r2SCAN run on Se-Ge-Si glass (23 at.% Ge and 6 at.% Si, balance Se) (remark: a learned potential made the glass) finished: static relative permittivity = 7.69
r2SCAN run on titanium zinc niobium oxide glass (Zn/(Ti+Zn+Nb) = 0.31, Nb/(Ti+Zn+Nb) = 0.11) (remark: a learned potential made the glass) finished: static relative permittivity = 31.5